Simulation summary

| Crystal | Symmetry | Method | Remark | Result | measured |
|---|---|---|---|---|---|
| Sc$_{2}$O$_{2}$Se | P6$_{3}$/mmc | HSE06 | - | high-frequency dielectric constant ε$_{∞}$ 5.91; index of refraction 2.43; linear birefringence 0.000; below-bandgap Fresnel reflectance 0.174; electronic polarizability 10.6 Å³ per formula unit | - |
| BaB$_{2}$Se$_{4}$ | Cccm | HSE06 | - | high-frequency dielectric constant ε$_{∞}$ 5.08; index of refraction 2.25; linear birefringence 0.197; below-bandgap Fresnel reflectance 0.148; electronic polarizability 23.4 Å³ per formula unit | - |
| AgP$_{3}$O$_{8}$ | C2/m | r2SCAN | has imaginary modes | high-frequency dielectric constant ε$_{∞}$ 2.84; ε$_{0}$ − ε$_{∞}$ 5.89; index of refraction 1.69; linear birefringence 0.068; below-bandgap Fresnel reflectance 0.065; electronic polarizability 12.9 Å³ per formula unit | - |
| NH$_{4}$MnPO$_{4}$·H$_{2}$O | Pnma | r²SCAN+U+rVV10 and HSE06 | has imaginary modes | high-frequency dielectric constant ε$_{∞}$ 2.57; index of refraction 1.60; linear birefringence 0.041; below-bandgap Fresnel reflectance 0.054; electronic polarizability 9.91 Å³ per formula unit; highest LO frequency of the IR-active modes 3590 cm^-1 | - |
| TlPO$_{3}$ (thallium(I) metaphosphate) | P2$_{1}$/c | HSE06 | - | high-frequency dielectric constant ε$_{∞}$ 3.09; index of refraction 1.76; linear birefringence 0.046; below-bandgap Fresnel reflectance 0.076; electronic polarizability 8.04 Å³ per formula unit | - |
| Mg6VO8 | Fm-3m | HSE06 | - | high-frequency dielectric constant ε$_{∞}$ 3.27; index of refraction 1.81; linear birefringence 0.000; below-bandgap Fresnel reflectance 0.083; electronic polarizability 15.2 Å³ per formula unit | - |
| Gd$_{2}$WO$_{6}$ | P2/c | HSE06 | - | high-frequency dielectric constant ε$_{∞}$ 4.34; index of refraction 2.08; linear birefringence 0.090; below-bandgap Fresnel reflectance 0.123; electronic polarizability 14.6 Å³ per formula unit | - |
| Ba$_{2}$TiSe$_{4}$ | P2$_{1}$/m | HSE06 | - | high-frequency dielectric constant ε$_{∞}$ 5.41; index of refraction 2.33; linear birefringence 0.082; below-bandgap Fresnel reflectance 0.159; electronic polarizability 30.8 Å³ per formula unit | - |
| CrSnS$_{3}$ | R$\bar{3}$ | HSE06 | - | high-frequency dielectric constant ε$_{∞}$ 8.48; index of refraction 2.91; linear birefringence 0.385; below-bandgap Fresnel reflectance 0.239; electronic polarizability 17.8 Å³ per formula unit | - |
| γ-FeO(OH) | Cmc21 | r²SCAN+U+rVV10 and HSE06 | - | high-frequency dielectric constant ε$_{∞}$ 4.37; ε$_{0}$ − ε$_{∞}$ 9.01; index of refraction 2.09; linear birefringence 0.392; below-bandgap Fresnel reflectance 0.124; electronic polarizability 4.65 Å³ per formula unit | refractive index 2.2 (lepidocrocite, γ, at 589 nm, middle principal value); FeO(OH) (goethite, Pnma): size of the birefringence 0.14 (at 589 nm, gamma minus alpha) |
| vanadomalayaite (CaVSiO$_{5}$) | - | HSE06 | - | high-frequency dielectric constant ε$_{∞}$ 4.14; index of refraction 2.03; linear birefringence 0.331; below-bandgap Fresnel reflectance 0.116; electronic polarizability 11.0 Å³ per formula unit | - |
| EuAl$_{2}$S$_{4}$ (europium thioaluminate) | Cccm | HSE06 | - | high-frequency dielectric constant ε$_{∞}$ 4.49; index of refraction 2.12; linear birefringence 0.072; below-bandgap Fresnel reflectance 0.129; electronic polarizability 20.8 Å³ per formula unit | - |
| FeOSe | P2$_{1}$/c | r²SCAN+U and HSE06 | - | high-frequency dielectric constant ε$_{∞}$ 7.19; ε$_{0}$ − ε$_{∞}$ 6.74; index of refraction 2.68; linear birefringence 0.311; below-bandgap Fresnel reflectance 0.209; electronic polarizability 7.29 Å³ per formula unit | - |
| CsBr$_{2}$F | P4/mmm | r²SCAN and r²SCAN+rVV10 | has imaginary modes | high-frequency dielectric constant ε$_{∞}$ 3.40; index of refraction 1.84; linear birefringence 0.820; below-bandgap Fresnel reflectance 0.088; electronic polarizability 13.6 Å³ per formula unit; highest LO frequency of the IR-active modes 298 cm^-1 | - |
| In$_{3}$SbS$_{6}$ | P2$_{1}$/m | HSE06 | - | high-frequency dielectric constant ε$_{∞}$ 7.96; index of refraction 2.82; linear birefringence 0.461; below-bandgap Fresnel reflectance 0.227; electronic polarizability 38.3 Å³ per formula unit | - |
| BaNi$_{2}$(AsO$_{4}$)$_{2}$ | R$\bar{3}$ | r²SCAN+U and HSE06 | - | high-frequency dielectric constant ε$_{∞}$ 3.33; ε$_{0}$ − ε$_{∞}$ 6.68; index of refraction 1.83; linear birefringence 0.056; below-bandgap Fresnel reflectance 0.085; electronic polarizability 17.6 Å³ per formula unit | - |
| Ba$_{4}$BiSbO$_{8}$ | Cmmm | r2SCAN | has imaginary modes | high-frequency dielectric constant ε$_{∞}$ 4.45; index of refraction 2.11; linear birefringence 0.024; below-bandgap Fresnel reflectance 0.127; electronic polarizability 31.6 Å³ per formula unit; highest LO frequency of the IR-active modes 643 cm^-1 | - |
| Ba$_{5}$V$_{5}$O$_{14}$ | C2/m | PBEsol+U | has imaginary modes | high-frequency dielectric constant ε$_{∞}$ 10.1; index of refraction 3.18; linear birefringence 0.445; below-bandgap Fresnel reflectance 0.272; electronic polarizability 61.5 Å³ per formula unit; highest LO frequency of the IR-active modes 906 cm^-1 | - |
| potassium dawsonite (KAl(CO$_{3}$)(OH)$_{2}$) | - | HSE06 | - | high-frequency dielectric constant ε$_{∞}$ 2.36; index of refraction 1.53; linear birefringence 0.130; below-bandgap Fresnel reflectance 0.045; electronic polarizability 7.86 Å³ per formula unit | refractive index 1.54 (at 589 nm, middle principal value) |
| Sr$_{4}$SbPO | I4mm | HSE06 | - | high-frequency dielectric constant ε$_{∞}$ 6.58; index of refraction 2.56; linear birefringence 0.061; below-bandgap Fresnel reflectance 0.193; electronic polarizability 30.9 Å³ per formula unit | - |
| pyrochlore gadolinium hafnate | - | HSE06 | - | high-frequency dielectric constant ε$_{∞}$ 4.06; index of refraction 2.01; linear birefringence 0.000; below-bandgap Fresnel reflectance 0.113; electronic polarizability 17.6 Å³ per formula unit | - |
| Ba$_{2}$BiInO$_{6}$ | Fm$\bar{3}$m | HSE06 | - | high-frequency dielectric constant ε$_{∞}$ 4.76; index of refraction 2.18; linear birefringence 0.000; below-bandgap Fresnel reflectance 0.138; electronic polarizability 20.1 Å³ per formula unit | - |
| Na$_{2}$CdGe$_{2}$S$_{6}$ | Cc | r2SCAN | - | high-frequency dielectric constant ε$_{∞}$ 4.38; ε$_{0}$ − ε$_{∞}$ 3.87; index of refraction 2.09; linear birefringence 0.120; below-bandgap Fresnel reflectance 0.125; electronic polarizability 33.9 Å³ per formula unit | - |
| Li$_{8}$CeO$_{6}$ | R$\bar{3}$ | r2SCAN | - | high-frequency dielectric constant ε$_{∞}$ 3.39; ε$_{0}$ − ε$_{∞}$ 8.80; index of refraction 1.84; linear birefringence 0.038; below-bandgap Fresnel reflectance 0.088; electronic polarizability 15.3 Å³ per formula unit | - |